Computed values

Task: estimate the r2SCAN result for ordered Al1.5In0.5O3 (C2/m, no. 12) (remark: doubtful: the cell and its end members may not have kept one structure).
Answer: mixing enthalpy with respect to P63/mmc Al2O3 and P63/mmc In2O3 85.76 meV/atom